{"formula": "Ti₂CN", "sg": "P3m1", "case": "Mo replacing Ti (site 1 of 6), 1 out of 24", "xc": "BEEF-vdW", "electronic DOS in a window of about ±0.4 eV centered on the Fermi energy [states/eV per atom]": 0.354}
{"formula": "Ta₂W₃S₁₀", "sg": "P1", "xc": "rVV10", "electronic DOS in a window of about ±0.4 eV centered on the Fermi energy [states/eV per atom]": 0.352}
{"formula": "HfTiS₂Se₂", "sg": "P2/m", "case": "neutral Se antisite on the S site, 24 atoms/cell", "xc": "DFT (LDA)", "electronic DOS in a window of about ±0.4 eV centered on the Fermi energy [states/eV per atom]": 0.243}
{"formula": "TaN", "sg": "P-62m", "case": "Ag substituting for Ta (3-fold site), 1 in 18", "xc": "DFT-HSE06", "electronic DOS in a window of about ±0.4 eV centered on the Fermi energy [states/eV per atom]": 0.156}
{"formula": "Ba₃Zn₂Sn₂", "sg": "C2/m", "xc": "DFT-HSE06", "electronic DOS in a window of about ±0.4 eV centered on the Fermi energy [states/eV per atom]": 0.461}
{"formula": "Sn₂S₃Te", "sg": "P3m1", "case": "Ge replacing Sn (next to 3 S and 3 Te), 1 out of 8", "xc": "rev-vdW-DF2", "electronic DOS in a window of about ±0.4 eV centered on the Fermi energy [states/eV per atom]": 0.344}
{"formula": "La₂Pt₃Zn₄In", "sg": "P4̄m2", "case": "neutral Pt antisite on the Zn site (site 2 of 3), 30 atoms/cell", "xc": "DFT-PBEsol", "electronic DOS in a window of about ±0.4 eV centered on the Fermi energy [states/eV per atom]": 0.518}
{"formula": "Ca₂TiIr₃", "sg": "P6₃/mmc", "case": "Sc replacing Ti, 1 out of 6", "xc": "DFT-PBEsol", "electronic DOS in a window of about ±0.4 eV centered on the Fermi energy [states/eV per atom]": 0.707}
{"formula": "Ta₃NbV₂C₃", "sg": "Cm", "case": "neutral vanadium interstitial, 27 atoms/cell", "xc": "DFT-r2SCAN", "electronic DOS in a window of about ±0.4 eV centered on the Fermi energy [states/eV per atom]": 0.406}
{"formula": "MnSe", "sg": "P63/mmc", "xc": "DFT-PBEsol", "remark": "not the ground state", "electronic DOS in a window of about ±0.4 eV centered on the Fermi energy [states/eV per atom]": 0.800, "spin polarization near the Fermi level [%]": -13.78, "highest spin moment of any atom [μB]": 3.544}
{"formula": "Ta₂V₃Mo", "sg": "R3̄m", "xc": "DFT-r2SCAN", "electronic DOS in a window of about ±0.4 eV centered on the Fermi energy [states/eV per atom]": 0.677}
{"formula": "V₄W₅", "sg": "I4/mmm", "xc": "r2SCAN+SOC", "electronic DOS in a window of about ±0.4 eV centered on the Fermi energy [states/eV per atom]": 0.808}
{"formula": "Pd₆CuZn₂", "sg": "Fmmm", "xc": "DFT-r2SCAN", "electronic DOS in a window of about ±0.4 eV centered on the Fermi energy [states/eV per atom]": 0.570}
{"formula": "Sr₂MgIn₇", "sg": "P4̄m2", "xc": "r2SCAN+D3(BJ)-ATM+SOC", "electronic DOS in a window of about ±0.4 eV centered on the Fermi energy [states/eV per atom]": 0.266}
{"formula": "ZrGa2-type TiAl₂", "case": "Mn replacing Al (site 1 of 3), 1 out of 24", "xc": "r2SCAN+rVV10", "electronic DOS in a window of about ±0.4 eV centered on the Fermi energy [states/eV per atom]": 0.485, "spin polarization near the Fermi level [%]": -4.55, "highest spin moment of any atom [μB]": 3.436}
{"formula": "In4N3P", "sg": "P3m1", "case": "neutral In vacancy (site 4 of 4), 32-atom cell", "xc": "r2SCAN+SOC", "electronic DOS in a window of about ±0.4 eV centered on the Fermi energy [states/eV per atom]": 0.251}
{"formula": "Ti₃CrAl₂C₂", "sg": "P3m1", "case": "Zr replacing Ti (site 3 of 3), 1 out of 12", "xc": "DFT-HSE06", "electronic DOS in a window of about ±0.4 eV centered on the Fermi energy [states/eV per atom]": 0.313}
{"formula": "Ir₁₄PtAl₃", "sg": "Pm", "case": "well-separated dopants", "xc": "DFT-PBEsol", "electronic DOS in a window of about ±0.4 eV centered on the Fermi energy [states/eV per atom]": 0.855, "pair binding energy (negative = bound) [eV]": 0.166}
{"formula": "Ta₃WO₆", "sg": "R3", "case": "Ti replacing Ta (site 3 of 3), 1 out of 12", "xc": "DFT-PBEsol", "remark": "doubtful: the cells may differ in a second way, such as a distortion that only some of them made, so their differences needn't come from the stated change", "electronic DOS in a window of about ±0.4 eV centered on the Fermi energy [states/eV per atom]": 0.521}
{"formula": "Ti₄MoRh₁₁", "sg": "Ama2", "case": "well-separated dopants", "xc": "MS0", "electronic DOS in a window of about ±0.4 eV centered on the Fermi energy [states/eV per atom]": 0.761}
{"formula": "MnFe₄Ni₁₅", "sg": "P4/mmm", "case": "Mo replacing Fe (site 1 of 2), 12.5% Mo doping", "xc": "DFT-PBEsol", "electronic DOS in a window of about ±0.4 eV centered on the Fermi energy [states/eV per atom]": 0.889, "spin polarization near the Fermi level [%]": -32.19, "net μ_spin per cell [μB]": 43, "highest spin moment of any atom [μB]": 3.269}
{"formula": "Pt₂Cu₃Al₂", "sg": "R3m", "case": "neutral Cu vacancy (next to 6 Al and 6 Cu), 28 atoms/cell", "xc": "r2SCAN+D3(BJ)-ATM", "electronic DOS in a window of about ±0.4 eV centered on the Fermi energy [states/eV per atom]": 0.416}
{"formula": "Ca₂Y₄Au₄ZnAgIn₆", "sg": "Imm2", "xc": "DFT-HSE06", "electronic DOS in a window of about ±0.4 eV centered on the Fermi energy [states/eV per atom]": 0.288, "CaY₂Au₂AgIn₃–CaY₂Au₂ZnIn₃ mixing energy (Imm2 endmembers as reference) [meV per atom]": -3.341}
{"formula": "HfTa₂Nb₃N₆", "sg": "P6̄m2", "case": "O replacing N (next to 6 Nb), 1 out of 24", "xc": "DFT-PBEsol", "electronic DOS in a window of about ±0.4 eV centered on the Fermi energy [states/eV per atom]": 0.211}
{"formula": "TaMnNi₁₄", "sg": "P4/mmm", "case": "neutral N at an interstitial site, 32 atoms/cell", "xc": "DFT-r2SCAN", "electronic DOS in a window of about ±0.4 eV centered on the Fermi energy [states/eV per atom]": 0.965, "spin polarization near the Fermi level [%]": -54.80, "net μ_spin per cell [μB]": 19.78, "highest spin moment of any atom [μB]": 3.616}
{"formula": "TaRu5Al4", "sg": "P-1", "case": "neutral Ru vacancy (next to 6 Al, 6 Ru and 2 Ta), 30-atom cell", "xc": "DFT-HSE06", "electronic DOS in a window of about ±0.4 eV centered on the Fermi energy [states/eV per atom]": 0.322}
{"formula": "SrRh₂As₂(110) surface", "sg": "P2₁/c", "case": "t_film = 7.8 Å", "xc": "DFT-r2SCAN", "electronic DOS in a window of about ±0.4 eV centered on the Fermi energy [states/eV per atom]": 0.351}
{"formula": "Mo4Cr9", "sg": "R-3m", "xc": "DFT-r2SCAN", "electronic DOS in a window of about ±0.4 eV centered on the Fermi energy [states/eV per atom]": 1.100}
{"formula": "PtCu", "sg": "I4₁/amd", "case": "neutral Pt vacancy, 32 atoms/cell", "xc": "DFT-HSE06", "electronic DOS in a window of about ±0.4 eV centered on the Fermi energy [states/eV per atom]": 0.442}
{"formula": "Sc₁₀In₃Te₃", "sg": "P6̄2m", "case": "Sn replacing In, 1 out of 6", "xc": "DFT-HSE06", "electronic DOS in a window of about ±0.4 eV centered on the Fermi energy [states/eV per atom]": 0.601}
{"formula": "A15 V₃Co", "xc": "SG4", "electronic DOS in a window of about ±0.4 eV centered on the Fermi energy [states/eV per atom]": 1.053}
{"formula": "orthorhombic platinum silicide", "case": "Pd replacing Pt, 12.5% Pd doping", "xc": "DFT-PBEsol", "electronic DOS in a window of about ±0.4 eV centered on the Fermi energy [states/eV per atom]": 0.244}